Computed values

MoSSe (space group Cm), isolated sheet, number of layers: 1 by DFT (LDA) → electron effective mass 0.51 m_e